{"formula": "SiO2 (amorphous) with 2.1 × 10¹⁴ OSiMe3/cm² and 2.1 × 10¹⁴ OH/cm²", "case": "etch step (*O)3Si(OH) + HCl(g) → (*O)2SiCl(OH) + *OH (HCl breaking the Si-O back bond), Si site with initial Si-O bond lengths of 1.61, 1.61, 1.62 and 1.65 Å, cleavage of the 1.65 Å bond, 1.45 nm² surface cell", "xc": "HSE06-D3(BJ)//r2SCAN+rVV10 with a ωB97M-V cluster correction", "remark": "r2SCAN+rVV10 missed its lab check on barriers; one patch of a glass that a learned potential made; one site of one small amorphous model; the reference surface relaxed to a lower form", "E_a (from the adsorbed state) [eV]": 2.09, "E(TS) − E(separated reactants) [eV]": 1.78, "reverse activation energy [eV]": 0.28, "overall forward barrier (maximum energy rise between any two states in reaction order) [eV]": 2.09}
{"formula": "Si(111), with one OH on each top Si atom", "case": "reaction O-H* + SiMe3(NMe2) → O-SiMe3* + HNMe2 (first ligand exchange), 1.15 nm² cell", "xc": "r2SCAN+rVV10", "remark": "this method missed its lab check on barriers", "E_a from the adsorbed state [eV]": 0.48, "apparent activation energy (TS relative to the separated reactants) [eV]": -0.27, "E_b,rev referenced to the adsorbed products [eV]": 1.00, "overall energy barrier including desorption (largest rise from any state to a later one) [eV]": 0.48}